Simulation summary

An O atom (bonded to 1 In and 2 Ga; 3.98 Å from the defect) at interstitial H (charge -1; as a hydroxyl; nearest metals Ga at 2.4 Å, In at 2.6 Å, Ga at 2.7 Å, Ga at 2.9 Å and Ga at 2.9 Å) in amorphous In-Ga oxide (In:Ga = 1:5) was studied in DFT-r2SCAN (remark: such values missed their lab check; a learned potential made the glass; metals trap two of the electrons, and in HSE06 such forms are almost never as stable as charge +1), where its quadrupole coupling C_Q of ¹⁷O equals 4.60 MHz and its field-gradient asymmetry η equals 0.83.
A Zn atom (neighbours O at 1.88, 1.89 and 1.92 Å; nearest metal Ga at 3.04 Å; 2.85 Å from the defect) at an O vacancy (charge +2; the missing O was bonded to 1 In and 3 Zn; nearest metals Zn at 2.0 Å, Zn at 2.5 Å, In at 2.5 Å, Zn at 2.9 Å and Zn at 3.2 Å) in InGaZnO4 (amorphous, low density, 4.75 g/cm³) was studied in HSE06 ΔSCF on r2SCAN geometries (remark: not checked against measurements; a learned potential made the glass; without the cell's charged background, about 0.2 eV higher per unit of positive charge), where its core-level Zn 2p binding-energy shift (relative to its element's mean in the defect-free film) equals 0.78 eV.
aqueous-phase Si-N cleavage by HF + HCl in Si(NH2)F2-NHSiH3 (SiN cluster model) (3 extra explicit H2O, [preassociated etchant] = 1 M, associative mechanism) was studied in ωB97M-V/C-PCM//B3LYP-D4 (remark: this method missed its lab check; probably overstates the barrier, as another protonated group would leave first; ωB97M-V's Si-N barriers are far below those from measured etch rates), where its Gibbs energy barrier at 25 °C (largest rise from the reactants or any minimum reached first) equals 65.4 kJ/mol and its log10 of the Eyring rate per bond in s⁻¹ (25 °C, 1 mol/L of preassociated etchant) equals 1.3.
polar orthorhombic (Pca21) Hf0.5Zr0.5O2 with Y on 12.5% of the cation sites and compensating vacancies on 3.12% of the O sites ((001) film at 0% biaxial strain, one quasi-random Hf14Zr14Y4O62 cell, uniform polarization reversal with oxygen crossing the cation planes, through Pbcm) was studied in r2SCAN+rVV10 (remark: this method missed its lab check; real films switch at far lower fields), where its intrinsic coercive field from the path's steepest slope (forward) equals 20.6 MV/cm and its intrinsic coercive field from the path's steepest slope (backward) equals 29.9 MV/cm.
An In atom (neighbours O at 2.09, 2.10 and 2.13 Å; nearest metal Ga at 3.29 Å; 1.86 Å from the defect) with the most spin in its sphere at an O vacancy holding one H (charge 0; as H on metal; the missing O was bonded to 3 In and 1 Zn; nearest metals In at 1.9 Å, In at 2.4 Å, Zn at 2.5 Å, In at 2.6 Å and Zn at 3.6 Å) in amorphous indium gallium zinc oxide with an atomic ratio of In:Ga:Zn = 4:2:3 was studied in HSE06 on r2SCAN geometries (remark: a learned potential made the glass; it may ionize in a larger cell; this form is never the stable one in HSE06), where its net s spin on the atom (in its PAW sphere) equals 0.238 electrons, its net p spin on the atom (in its PAW sphere) equals 0.091 electrons and its net d spin on the atom (in its PAW sphere) equals -0.001 electrons.
Within DFT-r2SCAN, an O atom (bonded to 3 In; 3.49 Å from the defect) at two interstitial H from a split H2 (charge 0; as one H on metal and a hydroxyl; the metals nearest to either H are In at 1.9 Å, In at 2.1 Å, In at 2.6 Å, In at 2.6 Å and In at 3.1 Å) in amorphous In2O3 (remark: not checked against measurements; a learned potential made the glass; includes a lasting rearrangement of the glass; with the core hole its sign may differ) is found to have an initial-state O 1s binding-energy shift (relative to its element's mean in the defect-free film) of -0.06 eV and an initial-state O 1s binding-energy shift (relative to the same atom without the defect) of 0.04 eV.
Al_4/F-TiN(111) (full F layer on the next N sites) (unreacted with the surface) was studied in DFT-PBEsol (remark: the same calculation in r2SCAN+rVV10 missed its lab check; rests on an intact structure that is metastable against reacting with the surface; an idealized termination), where its energy of the heaped or upright form less the flat-lying form equals -0.24 eV.
The band of the rock of CH3 bonded to C (mixed with the twist of CH2 bonded to C and Zn; the 3rd highest in wavenumber of 4 such; 3 modes per cell) at the reacting site after the step ZnEt2 → ZnEt* + Et* on ruthenium(0001) carrying a quarter monolayer of oxygen in hcp hollows, (2×2) (cell covering 1.0 square nanometres) was studied in DFT-PBEsol (remark: such values missed their lab check in r2SCAN+rVV10; the product may have lower forms), where its harmonic wavenumber (intensity-weighted mean) equals 917 cm-1.
Er on Al's site in InAlP2 [P-4m2] (with the pure elements as reservoirs) was studied in r2SCAN with HSE06 band edges (remark: the guest's 4f shell is frozen; not checked against measurements), where its formation energy with Fermi level in mid gap equals -0.50 eV and its most stable charge with Fermi level in mid gap equals 0.00 e.
Within rev-vdW-DF2, substitutional Ti on the Al sublattice at the NiAl(110)/bilayer graphene coincidence interface (solute coverage of one atom per 1.04 nm², surface unit cells matched 9:20, relative rotation 30°, 0.8% and -1.2% strain on graphene) (remark: the same calculation in r2SCAN missed its lab check; an idealized interface, with no sites tried inside the graphene) is found to have a Rice-Wang change in the work of separation per solute atom (negative if embrittling) (solute on the NiAl fracture surface) of 0.00 eV.
Within DD-r2SCAN, Al on Ge's site next to As on Ge's site in rutile GeO2 [P42/mnm] (in its lowest form at each charge) (remark: not checked against measurements) is found to have a lowest principal value of the elastic dipole (positive if it expands the crystal) (charge 0) of -4.4 eV, a middle principal value of the elastic dipole (positive if it expands the crystal) (charge 0) of -3.2 eV and a highest principal value of the elastic dipole (positive if it expands the crystal) (charge 0) of -1.6 eV.
substitutional F on the O site in amorphous Ga-Zn-O (Ga:Zn = 1:5) (O site originally coordinated by two Ga at 1.80 and 1.82 Å and one Zn at 1.96 Å) was studied in DFT-HSE06 (remark: a learned potential made the glass; not checked against measurements; one site in one model; includes a lasting rearrangement of the glass), where its reaction energy of filling the O vacancy (negative if favourable) (from ½F2, charge 0 when empty and +1 when filled, Fermi level at the conduction band minimum) equals -4.40 eV and its reaction energy of filling the O vacancy (negative if favourable) (from ½F2, charge +2 when empty and +1 when filled, Fermi level at the conduction band minimum) equals -6.03 eV.
an extra Ir atom in amorphous SiOₓ with x = 1.5 (charge +1, mean over cells) was studied in PBEsol on r2SCAN geometries (remark: not checked against measurements; the glass is a bond-switching model; a lower path may be missing), where its barrier to migrate 10 Å from its lowest site equals 4.66 eV.
The reaction H2 → H* + H* (dissociative adsorption) on adsorbate-free Ti(0001) (cell cross-section 1.19 nm² parallel to the surface) was studied in r2SCAN+rVV10 (remark: r2SCAN+rVV10's magnetism here may be an artefact), where its zero-point correction to the reaction energy (from the separated reactants to the product) equals 0.11 eV.
the third saddle point along the NH3-promoted aqueous hydrolysis of the Si-O bond of Si(OSiH3)3-OH (cluster model for SiO2) (3 further explicit waters, etchant at 1 mol/L, associative path; at this point: H transfer) was studied in ωB97M-V/SMD//B3LYP-D4, where its Si-O Wiberg bond order (bond to the leaving group) equals 0.41, its intrinsic atomic orbital charge on the central Si equals 1.86 e and its intrinsic atomic orbital charge on the leaving O equals -0.74 e.
an O vacancy with added 2 H near the interface of monoclinic HfO2(001) on amorphous SiO2 (2.5 Å into the monoclinic HfO2 from interface 1) was studied in DFT-HSE06 (remark: one site in one model; the passivant doesn't stay bonded at the defect; its depth differs with its charge), where its net spin moment (charge state +4) equals 0.00 μB.
Tantalum in an interstitial position in alpha-aluminum(III) oxide [R-3c] (most stable geometry for each charge state) was studied in DFT-HSE06 (remark: the same atoms are lower as another defect; a doubtful state; the supercell may bias an open shell's anisotropy; not checked against measurements), where its transition level above the valence band top at a hydrostatic volume change of -1.5% (+4/+3) equals 3.865 eV, its transition level above the valence band top at a hydrostatic volume change of +1.5% (+4/+3) equals 3.840 eV, its transition level above the valence band top at -2% biaxial strain in the (001) plane (+4/+3) equals 3.874 eV, its transition level above the valence band top at +2% biaxial strain in the (001) plane (+4/+3) equals 3.640 eV, its transition level above the valence band top at -1% strain under uniaxial stress along [100] (+4/+3) equals 3.854 eV and its transition level above the valence band top at +1% strain under uniaxial stress along [100] (+4/+3) equals 3.814 eV.
The etch step (*Ge)Ge(OH)3 + H2O(g) → *GeH + Ge(OH)4(g) (H2O breaking the last Ge-Ge back bond; once the site has reacted with 2 H2O) on Ge(111):H (1 H per top Ge) (computational cell spanning 1.25 nm² in the surface plane) was studied in HSE06-D3(BJ)//r2SCAN+rVV10 (remark: its k-points omit Γ, so the gap may be too wide; may include the relief of strain in an etched pit), where its calculated gap of the thin slab with its surface states (after the step, with any gaseous product gone) equals 1.90 eV, its highest occupied level of the slab (after the step, with any gaseous product gone, relative to vacuum) equals -4.89 eV and its lowest unoccupied level of the slab (after the step, with any gaseous product gone, relative to vacuum) equals -3.00 eV.
Within r2SCAN+rVV10, the reaction Mg(C5H5)2(g) → MgC5H5* + C5H5* (dissociative adsorption; MgC5H5 goes to the Al atom and C5H5 to the N atom) at two top atoms that face each other across a trough (bare Al and bare N) on clean AlN(10-10) (1.23 nm² cell) (remark: crowded by its periodic images; the saddle covers only part of the step) is found to have a Bader charge of the reacting Al atom at the transition state of 2.47 e, a Bader charge of the reacting N atom at the transition state of -2.12 e and a Bader charge of the reacting Mg atom at the transition state of 1.67 e.
gaseous In(allyl)2 (name: bis(allyl)indium) was studied in binary-encounter-Bethe (BEB) theory on G0W0 levels//ωB97X-D3(BJ) (remark: not checked against measurements), where its electron energy at the peak of the ionization cross section equals 70 eV.
Within LAK on r2SCAN+rVV10 geometries, 2H-MoSe2 (P63/mmc) with a substitutional Ti_Mo density of 6.7×10²⁰ cm⁻³ (4.17% of the Mo sublattice) (layered bulk, neutral dopants in a periodic supercell, undoped r2SCAN+rVV10 lattice parameters, without SOC) (remark: not checked against measurements) is found to have a shift on doping of the lowest level into which the conduction band edge splits of 0.010 eV, a spectral weight of the lowest level into which the conduction band edge splits of 47 %, a shift on doping of the second-lowest level into which the conduction band edge splits of 0.089 eV and a spectral weight of the second-lowest level into which the conduction band edge splits of 49 %.
Within r2SCAN+rVV10, the reaction O-H* + Ti(OiPr)4 → O-Ti(OiPr)3* + iPrOH (first ligand exchange) on hydroxylated wz-ZnO(0001) with 5.6 bridging OH per nm² (cell cross-section 1.08 nm² parallel to the surface) (remark: this method missed its lab check on barriers; crowded by its periodic images; the polar slab has an unscreened field) is found to have an activation barrier (from the adsorbed state) of 0.83 eV, a transition-state energy (relative to the separated reactants) of -1.91 eV and a reverse barrier (from the adsorbed products) of 0.19 eV.
Within r2SCAN+rVV10 with HSE06 band edges, a chromium-for-aluminum substitution in ordered AlSb0.5As0.5 [P-4m2] (ordered alloy) (remark: this method missed its lab check on levels) is found to have a zero phonon line (hole capture at charge -1) of 1.00 eV, a relaxation energy (hole capture at charge -1) of 0.15 eV, a mean phonon energy (hole capture at charge -1) of 26 meV, a lower bound on the Huang Rhys factor (hole capture at charge -1) of 5.8, a classical barrier to nonradiative capture (hole capture at charge -1) of 1.23 eV and an emission width at 300 K (hole capture at charge -1) of 0.21 eV.
Within HISS, the C interstitial near the SiO2/4H-SiC(1-100) interface (1.2 Å past interface 2 into the amorphous SiO2, for q = +2 bound to 1 C + 3 Si, for q = -2 bound to 4 Si) (remark: one site in one model; includes a wider rearrangement of the stack; the defect moves or rebonds away from this site; not converged with the cell's size; the same calculation in HSE06 missed its lab check) is found to have an effective correlation energy U (charge 0) of 0.28 eV and an effective correlation energy U (charge -1) of 1.75 eV.